Computed values

## bare TiN(100), bis(ethylcyclopentadienyl)ruthenium adsorbed on a full inhibitor layer of butanoic acid (bound by nPrCOOH → C4H7O2* + ½ H2; 5.6 per nm²), 1.78 nm² cell
r2SCAN+rVV10 results
remark: not checked against measurements
molecular ΔE_ads (negative for binding): -0.62 eV

## hydroxylated (-111) surface of monoclinic HfO2 with terminal and bridging OH coverages of 2.3 and 2.3 nm⁻², respectively, bis(ethylcyclopentadienyl)ruthenium adsorbed, 1.31 nm² cell
HSE06-D3(BJ)//r2SCAN+rVV10 results
remark: not checked against measurements
molecular ΔE_ads (negative for binding): -1.29 eV

## Ru (0001), bare, bis(hexafluoroacetylacetonato)copper adsorbed on a full inhibitor layer of aniline (bound by aniline → C6H6N* + ½ H2; 1.9 per nm²), 1.57 nm² cell
optB88-vdW//r2SCAN+rVV10 results
remark: not checked against measurements
molecular ΔE_ads (negative for binding): -2.42 eV

## Cu2O(100) with 5.6 bridging OH per nm² (a model of copper's native oxide), carrying the product of O-H* + Mo(NMe2)4 → O-Mo(NMe2)3* + HNMe2, H2 adsorbed, 1.43 nm² cell
r2SCAN+rVV10 results
remark: not checked against measurements
molecular ΔE_ads (negative for binding): -0.04 eV